formula  symmetry  system  functional  remark  result
SnGeTe2  P4/mmm  +3% biaxial strain in the (001) plane  r2SCAN  -  strain normal to the (001) plane -0.082 %
HgZnS2  P3m1  at 3 GPa  HSE06@PBE  -  computed band gap 1.55 eV
AgRh  Cmmm, orthorhombic  -  MACE-MPA-0 (machine-learned potential)  -  formation energy 0.29 eV/atom
Zn4S3Se  Pm, monoclinic  uniaxial strain ∥ [001]: +0.75%  mBJ  -  hole mass (harmonic mean over directions) 0.589 m_e
In2GaP3  Cm  Cm order  MACE-MPA-0 (machine-learned potential)  -  bulk modulus 70 GPa
B2 MoW  -  -  PET-MAD-S 1.6 (machine-learned potential)  -  longitudinal speed of sound in a polycrystal 4.875 km/s; transverse speed of sound in a polycrystal 2.569 km/s; elastic Debye temperature 340.1 K
K4SbNbO6  P3, trigonal  -  PBE  without LO-TO splitting  highest zone-center phonon frequency 777 cm-1
BiSbIBr5  -  two-dimensional structure, in-plane ε_xx = ε_yy = +2.25%  HSE06@PBE  -  computed smallest direct gap 3.204 eV